YGa [Cmcm]
functional: HSE
remark: doubtful
⟨vF⟩: 3.157 10⁵ m/s

tetragonal MoAu2Cu [P4mm]
functional: HSE
remark: doubtful
⟨vF⟩: 4.488 10⁵ m/s

cubic ordered Hf0.5Ti0.5Ru [Fm-3m], +1.2% biaxial strain in the (001) plane
functional: r²SCAN
remark: doubtful
⟨vF⟩: 5.002 10⁵ m/s

rhombohedral BaCaIrGa [R3m]
functional: GGA-PBEsol
remark: doubtful
⟨vF⟩: 2.291 10⁵ m/s

B19 VPt
functional: WC
⟨vF⟩: 3.232 10⁵ m/s

NiAs-type ScTe [P63/mmc], +2% uniaxial strain along [1-100], other dimensions held
functional: GGA-PBEsol
remark: doubtful
⟨vF⟩: 3.008 10⁵ m/s

tetragonal Cd2PtAg [P4/mmm], on the lattice of Mg2PtAg
functional: r²SCAN
remark: doubtful
⟨vF⟩: 8.216 10⁵ m/s

BaCu3 [R-3m], on the lattice of BaPt3
functional: GGA-PBEsol
remark: doubtful
⟨vF⟩: 5.482 10⁵ m/s

cubic MgPd2Al [Fm-3m]
functional: MS2
remark: doubtful
⟨vF⟩: 9.020 10⁵ m/s

tetragonal Ni2AuIn [P4/mmm]
functional: LAK
remark: doubtful
⟨vF⟩: 4.079 10⁵ m/s

tetragonal Sr2RhAg [P4/mmm]
functional: HISS
⟨vF⟩: 7.975 10⁵ m/s
Hill shear modulus: 16.68 GPa
polycrystalline Young's modulus (Hill): 43.78 GPa
elastic constant C11: 60.05 GPa
elastic constant C12: 29.88 GPa
elastic constant C13: 28.40 GPa

trigonal BaSi2 [P-3m1], at 2 GPa
functional: GGA-PBEsol
remark: doubtful
⟨vF⟩: 5.829 10⁵ m/s

cubic Pd3Rh [Pm-3m], on the lattice of Pd3Ag
functional: rev-vdW-DF2
remark: doubtful
⟨vF⟩: 2.406 10⁵ m/s

cubic HfNi3 [Pm-3m], on the lattice of HfIr3
functional: SOGGA
⟨vF⟩: 1.608 10⁵ m/s
largest atomic spin magnetic moment: 0.000 Bohr magnetons

Mn2AlGe [I4mm], +2% uniaxial strain along [110], other dimensions held
functional: optPBE-vdW
⟨vF⟩: 1.798 10⁵ m/s
ΔE vs. the undeformed cell: 4.238 meV atom⁻¹
axial stress under uniaxial loading (tensile positive): 5.045 GPa

tetragonal LaSc2Zn [P4/mmm]
functional: r²SCAN
remark: doubtful
⟨vF⟩: 2.804 10⁵ m/s

1T-PdSe2, at 5 GPa
functional: LDA
remark: doubtful
⟨vF⟩: 6.020 10⁵ m/s

tetragonal Ni2CuGa [P4/mmm]
functional: r²SCAN
remark: doubtful
⟨vF⟩: 3.980 10⁵ m/s

tetragonal CaLa2Zn [P4/mmm], -1.6% biaxial strain in the (100) plane
functional: r²SCAN+SOC
remark: doubtful
⟨vF⟩: 2.530 10⁵ m/s

tetragonal Zr2AgAl [P4/mmm], +1.5% uniaxial strain along [110], other dimensions held
functional: HSE
⟨vF⟩: 4.114 10⁵ m/s
ΔE vs. the undeformed cell: 2.156 meV atom⁻¹
axial stress under uniaxial loading (tensile positive): 2.358 GPa

HfCu2Zn [P4/mmm], on the lattice of HfIr2Zn
functional: r²SCAN
remark: doubtful
⟨vF⟩: 4.048 10⁵ m/s

Nb3In [P4/mmm]
functional: HSE12s
remark: doubtful
⟨vF⟩: 3.472 10⁵ m/s

VPd [P4/nmm], on the lattice of TaPd
functional: r²SCAN
remark: doubtful
⟨vF⟩: 2.284 10⁵ m/s

IrPt [P4/mmm]
functional: r²SCAN+rVV10
remark: doubtful
⟨vF⟩: 4.401 10⁵ m/s

tetragonal SrPb2Bi [P4/mmm], +0.8% biaxial strain in the (110) plane
functional: sX-LDA
⟨vF⟩: 6.494 10⁵ m/s

cubic FeSi [Pm-3m], +2% biaxial strain in the (001) plane
functional: TPSS
remark: doubtful
⟨vF⟩: 1.704 10⁵ m/s

TiNbAl2 [Fm-3m], on the lattice of TiNbRu2
functional: WC+SOC
⟨vF⟩: 3.631 10⁵ m/s

AgSn [P4/nmm]
functional: GGA-PBEsol
remark: doubtful
⟨vF⟩: 9.521 10⁵ m/s

hexagonal Pt3Al [P-6m2], on the lattice of Au3Al
functional: HISS
remark: doubtful
⟨vF⟩: 8.453 10⁵ m/s

hcp Rh [P63/mmc], at 8 GPa
functional: PBEsol+SOC
remark: doubtful
⟨vF⟩: 3.902 10⁵ m/s

tetragonal Ir2ZnAl [P4/mmm]
functional: LDA
remark: doubtful
⟨vF⟩: 9.989 10⁵ m/s

tetragonal Ba3La [P4/mmm]
functional: TPSS
⟨vF⟩: 2.566 10⁵ m/s